First-principles data

| formula | space group | case | method | remark | ΔE vs. the undeformed cell [meV/atom] | average in-plane normal stress (+ tensile, − compressive) [GPa] |
|---|---|---|---|---|---|---|
| Al5 As5 B2 P2 | R3m | (0001) in-plane biaxial strain of +3% | GFN1-xTB (tight binding) | - | 16.20 | 4.328 |
| hexagonal tricobalt nitride | - | -1.5% equibiaxial strain in (11-20), other strain components zero | SevenNet-l3i5 (machine-learned potential) | - | 3.674 | -3.784 |
| Al3 Co1 Cu8 Ti4 | P4/mmm | (001) in-plane biaxial strain of -0.8% | EAM (force field) | doubtful: it relaxed to a cell whose proportions differ from the given one's by over 8% | 0.160 | -0.221 |
| Mg2SnS4 | I-42m | +1.2% biaxial strain in the (100) plane | SevenNet-0 (machine-learned potential) | - | 0.923 | 0.473 |